Computed values

| Compound | Space group | System | Functional | Remark | Result |
|---|---|---|---|---|---|
| Ga4AlPN6 | R3 | on the lattice of Ga4AlBN6 | HSE06 | - | conduction-band effective mass 0.78 m_e |
| Fe5Ni6Si | C2/m | - | PBEsol | - | frequency of the lowest Γ-point optical mode (negative values denote imaginary frequencies) 117.4 cm^-1 |
| ordered Cr2Al0.5Ga0.5 | Cmmm | - | LDA | - | heat of formation -0.10 eV per atom |
| PtNb | P2/m | +1.12% shear, axes [001] and [010] | SevenNet-0 (machine-learned potential) | - | strain-induced change in total energy 0.323 meV per atom; shearing stress 0.552 GPa |
| Mg6FeGe2 | P-62m | under biaxial strain of -4.5% in the (11-20) plane | LDA | - | DOS near EF (about ±0.2 eV) 0.413 states/eV per atom; spin polarization near EF -21.82 %; highest spin magnetic moment among all atomic sites 2.208 Bohr magnetons |
| In3Pd2Gd | P6/mmm | - | r2SCAN | - | DOS near EF (about ±0.2 eV) 0.421 states/eV per atom; spin polarization near EF -9.74 %; highest spin magnetic moment among all atomic sites 6.867 Bohr magnetons |
| GaPb2NaO4 | I-42m | - | MACE-MPA-0 (machine-learned potential) | - | frequency of the lowest Γ-point optical mode (negative values denote imaginary frequencies) 58.27 cm^-1 |
| C18H8N4S2 | C2/m | - | r2SCAN+D3(BJ)-ATM | - | conduction-band effective mass 1.78 m_e |
| SrMgZnSb2 | Cmc21 | - | r2SCAN | - | mass density 5.088 g/cm3; average nearest-neighbour interatomic distance 2.866 angstrom; unit-cell edge length a 4.401 angstrom; b-axis lattice constant 18.01 angstrom; unit-cell parameter c 6.930 angstrom; mean Mg-site bond distance (CN = 14) 3.408 angstrom |
| Ni3Cr3Ca2SrP6 | F222 | at 9 GPa | PBEsol | - | volume 13.9 Å³/atom |
| InRbTe | Cmcm | - | PBEsol | - | volume 38.1 Å³/atom |
| Bi2Sb4SeTe8 | Cm | under biaxial strain of +3.6% in the (001) plane, other dimensions fixed | TPSSh | - | calculated smallest direct gap 0.617 eV |
| Cd2Zr3O8 | C2/m | +1.5% biaxial strain in the (010) plane | PBEsol | - | volume 14.4 Å³/atom |
| ScBr2I | C2/m | - | LDA | doubtful | conduction-band effective mass 1.34 m_e |
| NbWHfC3 | P3m1 | - | WC | - | calculated band gap 0.00 eV |
| C12H20CoN2O12 | C2/m | at 1.5 GPa | rVV10 | - | net spin moment 0.06 μ_B/atom |
| CrMoRu6 | P-6m2 | +3% uniaxial strain along [11-20], other dimensions held | r2SCAN+SOC | - | DOS near EF (about ±0.2 eV) 1.083 states/eV per atom |
| AlCr4Mo | F-43m | - | PET-OMat-S (machine-learned potential) | - | heat of formation -0.05 eV per atom |
| CuCoRhNb | F-43m | - | PBEsol | - | frequency of the lowest Γ-point optical mode (negative values denote imaginary frequencies) 190.3 cm^-1 |
| YNaSSe | R3m | +3% shear, axes [0001] and [1-100] | LDA | - | calculated smallest direct gap 2.677 eV |
| MnS | P63/mmc | - | HSE06 | not the ground state | net spin moment 2.08 μ_B/atom |
| Cs2GeF2Br2Cl2 | Fmmm | - | HSE06 | - | calculated smallest direct gap 4.034 eV |
| BiTl3Te4 | I4/mmm | - | TM | doubtful: it includes the strain energy of another functional's geometry | heat of formation -0.18 eV per atom |
| Zn3HgSe4 | Pmm2 | - | r2SCAN | - | orientationally averaged effective hole mass (harmonic average) 0.241 m_e |
| carbon disulfide (CS2) | P42/mnm | at 2 GPa | MGGAC | - | conduction-band effective mass 0.96 m_e |
| Y4GeBiSe2 | Imma | at 1 GPa | r2SCAN | - | volume 26.1 Å³/atom |
| ZnPb3SSe3 | Cm | - | SG4 | - | volume 26.6 Å³/atom |
| LaZn2Si2N | P4/mmm | - | r2SCAN | - | calculated band gap 0.00 eV |
| FeCuBr2I2 | P1 | under biaxial strain of +2% in the (001) plane, other dimensions fixed | r2SCAN | - | highest spin magnetic moment among all atomic sites 3.732 Bohr magnetons; strain-induced change in total energy 1.203 meV per atom; average of the two in-plane principal stresses (tension taken as positive) 0.264 GPa |
| In3Ga3N5As | P3m1 | - | SevenNet-0 (machine-learned potential) | - | arithmetic mean of the Voigt and Reuss shear moduli 32.57 GPa; Young's modulus E in the Hill approximation 86.63 GPa; stiffness matrix element C11 124.8 GPa; stiffness matrix element C12 60.94 GPa; stiffness matrix element C13 60.92 GPa; stiffness matrix element C33 151.4 GPa |
| Pt2Pu2Ge | P4/mbm | - | r2SCAN-L | not the ground state; doubtful: it includes the strain energy of another functional's geometry | heat of formation -0.85 eV per atom |
| MnCsOSe | P4/nmm | at the lattice parameters of TlMnOSe | PBEsol+U+SOC | - | DOS near EF (about ±0.2 eV) 0.718 states/eV per atom; highest spin magnetic moment among all atomic sites 4.275 Bohr magnetons; largest absolute orbital contribution to an atom's magnetic moment 0.048 Bohr magnetons |